First-principles data

| Crystal | System | Theory | Remark | Piezoelectric modulus d$_{33}$ [pm/V] | Piezoelectric modulus d$_{31}$ [pm/V] | Piezoelectric modulus d$_{15}$ [pm/V] | d33,f (clamped film, along c) [pm/V] |
|---|---|---|---|---|---|---|---|
| wurtzite-type AlN doped with silicon on 8.33% of the cation sites and carbon on 8.33% of the anion sites | stress-free, one quasi-random Al44Si4C4N44 cell, single domain | r2SCAN+rVV10 | this method missed its lab check | 5.2 | -2.1 | -2.4 | 4.02 |